Calculated properties

crystal & symmetry & theory & result \\
\hline
AuLa$_2$OP$_2$ & C2/m & r²SCAN & volume 21 Å³/atom \\
SnTi$_8$ & Cmcm & r2SCAN+rVV10 & highest magnetic moment on any atom 0.65 Bohr magnetons; volume magnetization μ$_{0M}$ 0.00 T; magnitude of the spin polarisation P at the Fermi energy 0.00 %; E(lowest non-FM order) − E(FM) -9 meV per magnetic atom \\